Hf3Zr2Rh2 in C2/m by r²SCAN -> average Bader charge of Hf 0.87 e, average Bader charge of Zr 0.97 e, average Bader charge of Rh -2.28 e